We ran r2SCAN on RbAlF4 (rubidium tetrafluoroaluminate) (P4/mmm, no. 123) and found that its Al quadrupolar coupling magnitude is 9.39 MHz and its highest zero-field quadrupole resonance frequency of the Al nuclei is 2.82 MHz. We ran r2SCAN on BaLaCuS3 (Pnma) and found that its occupied Cu 3d band centre relative to the VBM is -1.77 eV, its n(S 3p) per atom summed over filled states is 5.0 and its occupied S 3p band centre relative to the VBM is -2.78 eV.